[r2SCAN meta-GGA] Ti3Sn (Pm-3n, #223), (210) surface: work function = 4.02 eV
[r2SCAN meta-GGA] MoCo (P21/m), (102) surface: work function = 4.76 eV
[r2SCAN meta-GGA] HfTiCr2Ge2 (P-62m), (10-12) surface: work function = 3.71 eV
[r2SCAN meta-GGA] FePtSi (Pnma, #62), (101) surface: work function = 4.77 eV
[r2SCAN meta-GGA] Zr4RuSi4 (C2/m, #12), (001) surface: work function = 3.86 eV
[r2SCAN meta-GGA] LaCo4B4 (P42/n, #86), (100) surface, no spin: work function = 2.71 eV
[DFT (PBEsol)] W2MnB4 (Immm), (001) surface: work function = 5.03 eV
[r2SCAN meta-GGA] ZnNiCr4Te8 (F-43m, #216), (310) surface: work function = 5.02 eV
[r2SCAN meta-GGA] Re2FeB (P63/mmc), (10-12) surface: work function = 4.73 eV
[r2SCAN meta-GGA] Ti2NbV (Fm-3m, #225), (331) surface: work function = 3.83 eV
[r2SCAN meta-GGA] B20 cobalt monosilicide, (201) surface, no spin: work function = 4.88 eV [expt.: CoSi (P213): work function 4.87 eV (polycrystal)]
[r2SCAN meta-GGA] ScFe4Si2 (Pnnm), (211) surface: work function = 4.27 eV